{"compound": "tetragonal LiCuNiF₆ (lithium copper nickel fluoride)", "space_group": "P4₂nm", "method": "r2SCAN+U", "field gradient Vzz (Li) [×10²¹ V/m²]": 0.042, "field gradient's asymmetry (Li)": 0.76, "quadrupole coupling size (Li) [MHz]": 0.041, "highest NQR line (Li) [MHz]": 0.022, "field gradient Vzz (Cu) [×10²¹ V/m²]": 0.48, "field gradient's asymmetry (Cu)": 0.81}
{"compound": "In2HfF11", "space_group": "Ibam", "method": "DFT-r2SCAN", "mean electron effective mass [electron masses]": 29.00}